When InAu₂Sb (No. 166) is calculated with BEEF-vdW, the ΔEf is -0.1 eV per atom.
When TaRuNiCu (No. 47) is calculated with DFT-HSE06, the ΔEf is -0.2 eV per atom.
When LiTiTe₂ (No. 164) is calculated with GAM, the ΔEf is -0.4 eV per atom.
When Mo₄S₇Te (No. 160) is calculated with DFT-r2SCAN, the ΔEf is -0.7 eV per atom.
When Li₃Cu (No. 225) is calculated with DFT-HSE06 (remark: doubtful: it includes the strain energy of another functional's geometry), the ΔEf is 0.0 eV per atom.
When HfIr2 (Cmmm) is calculated with OFR2 (remark: doubtful: it includes the strain energy of another functional's geometry), the ΔEf is -0.9 eV per atom.
We ran BEEF-vdW on Zr₂W₃Al (No. 166) and found that its ΔEf is -0.2 eV per atom.
When Ga₅N₂As₃ (No. 44) is calculated with DFT (LDA) (remark: doubtful: it includes the strain energy of another functional's geometry), the ΔEf is -0.3 eV per atom.
When BaAu₃Ga₂ (No. 191) is calculated with BEEF-vdW, the ΔEf is -0.5 eV per atom.
When WMoTeS₂Se (No. 6) is calculated with rVV10 (remark: doubtful: it relaxed to a cell whose proportions differ from the given one's by over 8%), the ΔEf is -0.6 eV per atom.
When YLu₃O₈ (No. 8) is calculated with DFT-PBEsol, the ΔEf is -3.0 eV per atom.
When Mg2YSnN (P4/mmm) is calculated with DFT (LDA) (remark: doubtful: it includes the strain energy of another functional's geometry), the ΔEf is -0.9 eV per atom.